Al2 As4 Ga1 Sc1 (I4/mmm, no. 139), C on the As site (next to 2 Al, 2 Ga and 2 Sc), on 1 of 16 sublattice sites / PBEsol / density of states within about 0.4 eV of the Fermi level 0.364 states/eV per atom
Al3 In2 Mg16 Sn3 (P1, no. 1), large pair separation / PBEsol / density of states within about 0.4 eV of the Fermi level 0.413 states/eV per atom
ordered HfS₁.₅Se₀.₅ (P3m1, no. 156) / PBE (remark: doubtful) / density of states within about 0.4 eV of the Fermi level 0.191 states/eV per atom
As2 Mg1 P4 Zn2 (P-42m, no. 111), neutral As-on-Mg antisite, periodic cell with 36 atoms / r2SCAN+D4 / density of states within about 0.4 eV of the Fermi level 0.274 states/eV per atom
Mo1 Nb1 S2 Se2 (P-6m2, no. 187) / r2SCAN (remark: doubtful) / density of states within about 0.4 eV of the Fermi level 0.415 states/eV per atom
As1 In3 P2 (P-3m1, no. 164), neutral P interstitial, periodic cell with 24 atoms / LDA / density of states within about 0.4 eV of the Fermi level 0.361 states/eV per atom
delta-Al₃Ni₂, Ga on the Al site (11-fold site), on 1 of 18 sublattice sites / r2SCAN+rVV10 / density of states within about 0.4 eV of the Fermi level 0.275 states/eV per atom
ordered Zr₀.₈Ti₀.₂N (R-3m, no. 166), S on the N site (site 2 of 3), dopant: S, 20% / LDA / density of states within about 0.4 eV of the Fermi level 0.433 states/eV per atom
Cr3Si-type Mo₃Al, neutral Mo vacancy, periodic cell with 32 atoms / PBEsol / density of states within about 0.4 eV of the Fermi level 0.554 states/eV per atom
Ag5 Sr1 (P6/mmm, no. 191), K on the Sr site, dopant: K, 25% / r2SCAN+rVV10 / density of states within about 0.4 eV of the Fermi level 0.323 states/eV per atom
Li3Ga2 (R-3m), neutral C interstitial, 35-atom cell / PW91 / density of states within about 0.4 eV of the Fermi level 0.208 states/eV per atom
Si4GeC3 (Pm) / LDA / density of states within about 0.4 eV of the Fermi level 0.135 states/eV per atom